{"formula": "wurtzite gallium nitride", "case": "boron substituting for gallium neighboring aluminum substituting for gallium, charge +1, spin 1/2, about Cs symmetry, nucleus: Ga with 4 N at 1.93 to 2.05 Å, 5.23 Å from the atom with the most spin, mean of 2 alike", "xc": "PBEsol on HSE06 geometries", "remark": "the isotropic part lacks core polarization", "isotropic hf interaction constant a of ⁶⁹Ga [MHz]": -10.2, "Ga-69 dipolar hyperfine constant A_dip (A∥ = A_iso + 2A_dip) [MHz]": 1.00}
{"formula": "monoclinic gallium oxide", "case": "lead substituting for gallium, charge 0, spin 1/2, on the Ga site with 6 O at a mean 2.00 Å, about Cs symmetry, nucleus: Ga with 6 O at 1.92 to 2.08 Å, 6.13 Å from the atom with the most spin, mean of 2 alike", "xc": "DD-PBE0 on HSE06 geometries", "remark": "this charge is never the stable one; the isotropic part lacks core polarization", "isotropic hf interaction constant a of ⁶⁹Ga [MHz]": 10.5, "Ga-69 dipolar hyperfine constant A_dip (A∥ = A_iso + 2A_dip) [MHz]": 0.19}
{"formula": "zincblende gallium arsenide", "case": "missing arsenic atom neighboring carbon substituting for arsenic, charge -1, spin 1/2, about C1 symmetry, nucleus: Ga with 3 As at 2.48 to 2.49 Å, with the most spin", "xc": "PBEsol on HSE06 geometries", "remark": "this charge is never the stable one; the isotropic part lacks core polarization", "isotropic hf interaction constant a of ⁶⁹Ga [MHz]": 1656, "Ga-69 dipolar hyperfine constant A_dip (A∥ = A_iso + 2A_dip) [MHz]": 54.7}
{"formula": "zincblende gallium phosphide", "case": "silicon substituting for gallium neighboring oxygen substituting for phosphorus, charge -1, spin 1/2, about C1 symmetry, nucleus: Ga with 4 P at 2.37 to 2.39 Å, 7.09 Å from the atom with the most spin", "xc": "DD-PBE0 on HSE06 geometries", "remark": "this charge is never the stable one; the isotropic part lacks core polarization", "isotropic hf interaction constant a of ⁶⁹Ga [MHz]": 212, "Ga-69 dipolar hyperfine constant A_dip (A∥ = A_iso + 2A_dip) [MHz]": 6.34}
{"formula": "wurtzite aluminum nitride", "sg": "No. 186", "case": "native nitrogen interstitial neighboring gallium substituting for aluminum, charge +1, spin 1, about Cs symmetry, nucleus: Ga with 4 N at 1.89 to 1.96 Å, part of the defect, 1.96 Å from the atom with the most spin", "xc": "HSE", "remark": "the isotropic part lacks core polarization", "isotropic hf interaction constant a of ⁶⁹Ga [MHz]": 43.8, "Ga-69 dipolar hyperfine constant A_dip (A∥ = A_iso + 2A_dip) [MHz]": 11.0}